| Compound | System | Theory | Remark | Area share of the (211) faces [%] | Area share of the (100) faces [%] | Area share of the (001) faces [%] | Area share of the (010) faces [%] | Area share of the (011) faces [%] | Area share of the (201) faces [%] |
|---|---|---|---|---|---|---|---|---|---|
| Wulff shape of antipolar orthorhombic (Pbca) Hf0.5Zr0.5O2 | long axis a, with water at a chemical potential of -1.0 eV from a free molecule's energy at 0 K, built from the faces (001), (010), (011), (100), (201), (210), (211) | r2SCAN+rVV10 | not checked against measurements | 57 | 15 | 14 | 13 | 0.0 | 0.0 |